Calculated properties

| Formula | Case | Functional | Remark | Isotropic ²⁹Si hyperfine coupling a [MHz] | Axial ²⁹Si hyperfine coupling b (A∥ = a + 2b) [MHz] |
|---|---|---|---|---|---|
| 4H-CSi | (N_i–S_C) defect complex, 4H polytype, charge 0, spin 1/2, on the hexagonal site of C, about C1 symmetry, nucleus: Si with 3 C at 1.84 to 1.88 Å, 1 S at 2.14 Å and 1 Si at 2.63 Å, with the most spin | r²SCAN on HSE06 geometries | this charge is never the stable one; the isotropic part lacks core polarization | -113 | -29.4 |